| compound | case | functional | remark | base-10 logarithm of the product desorption rate constant in s⁻¹ at 250 °C | log10 of the fraction of impinging molecules that react at 250 °C |
|---|---|---|---|---|---|
| amorphous HfO2 with 6.7 OH per nm² | reaction O-H* + HfCl4 → O-HfCl3* + HCl at a full inhibitor layer of dichlorodimethylsilane (bound by SiMe2Cl2 + H* → SiC2H6Cl* + HCl; 3.3 per nm²), 1.19 nm² cell, gas at 10 Pa | transition-state theory on r2SCAN+rVV10 | not checked against measurements; one patch of a glass that a learned potential made; with estimated vibrations | 12.6 | -17.9 |